{"formula": "AgAuSc (100)", "sg": "P4/nmm", "case": "film thickness 5.3 Å", "xc": "r²SCAN", "work function φ [eV]": 3.83}
{"formula": "Sn2Ir2Ba (100)", "sg": "I4/mmm", "case": "film thickness 8.9 Å", "xc": "BEEF-vdW", "remark": "doubtful: it includes the strain energy of another functional's geometry", "E_surf [J/m²]": 0.80}
{"formula": "AlZn3Ca (100)", "sg": "I4mm", "case": "film thickness 6.2 Å", "xc": "HSEsol", "remark": "doubtful: it includes the strain energy of another functional's geometry", "E_surf [J/m²]": 1.05}
{"formula": "IrZrGe", "sg": "Pnma", "xc": "r²SCAN", "electronic DOS in a window of about ±0.4 eV centered on the Fermi energy [states/eV per atom]": 0.521, "G_VRH [GPa]": 97.49, "aggregate Young's modulus Y (VRH) [GPa]": 251.5, "ν (Hill average)": 0.290, "longitudinal sound velocity vl (polycrystalline) [km/s]": 5.296, "vt (polycrystal) [km/s]": 2.881}
{"formula": "ordered Ta0.5Nb0.5Ru2Co", "sg": "Pmm2", "case": "Pb at the Ta position, site fraction 1/4", "xc": "r2SCAN+rVV10", "electronic DOS in a window of about ±0.4 eV centered on the Fermi energy [states/eV per atom]": 1.071}
{"formula": "Ga4V2Sc", "sg": "I4/mmm", "case": "neutral Ga antisite on the vanadium site, simulation box of 28 atoms", "xc": "r²SCAN", "remark": "doubtful", "mean radial displacement of the defect's first coordination shell (positive outward) [Å]": 0.037, "maximum displacement of a host atom from its unrelaxed position [Å]": 0.065}
{"formula": "Ti3Zn2N", "sg": "P4132", "case": "neutral H interstitial, 24-atom cell", "xc": "r²SCAN", "electronic DOS in a window of about ±0.4 eV centered on the Fermi energy [states/eV per atom]": 0.815}
{"formula": "HgSr2AsSb", "sg": "Cmc21", "xc": "HSE", "computed minimum direct band gap [eV]": 0.425}
{"formula": "Ru2AgCuNi2", "sg": "Pm", "xc": "HSEsol", "remark": "doubtful: it includes the strain energy of another functional's geometry", "Ru2AgCu3–Ru2AgNi3 mixing energy (Amm2 endmembers as reference) [meV per atom]": -1.654}
{"formula": "Sc8Si3Te4Se", "sg": "R-3m", "xc": "r2SCAN+D3(BJ)-ATM", "electronic DOS in a window of about ±0.4 eV centered on the Fermi energy [states/eV per atom]": 0.331}
{"formula": "RuCrTa2", "sg": "Fm-3m", "case": "neutral Ru monovacancy, 32-atom cell, chemical potentials of the pure elements", "xc": "MS-PBEl", "remark": "doubtful: it includes the strain energy of another functional's geometry", "E_form [eV]": 3.26}
{"formula": "PtZr4HfS12", "sg": "C2/m", "xc": "LDA", "remark": "doubtful: it includes the strain energy of another functional's geometry", "enthalpy of formation [eV atom⁻¹]": -1.61}
{"formula": "Ga2InP2Sb (010)", "sg": "Imm2", "case": "film thickness 8.2 Å", "xc": "GGA-PBEsol", "ionization energy [eV]": 4.36}
{"formula": "ordered CuGa0.5Al0.5O2", "sg": "P-3m1", "case": "Sn at the Ga position, site fraction 1/4", "xc": "vdW-DF", "substitution energy [eV]": 2.91}
{"formula": "Hg3STe2", "sg": "Imm2", "case": "(100) surface, 11.2 Å film", "xc": "optPBE-vdW", "EA [eV]": 4.98}
{"formula": "TaIrCu4", "sg": "F-43m", "case": "Ag substituting for Cu, 1 in 16", "xc": "mBEEF", "electronic DOS in a window of about ±0.4 eV centered on the Fermi energy [states/eV per atom]": 0.340}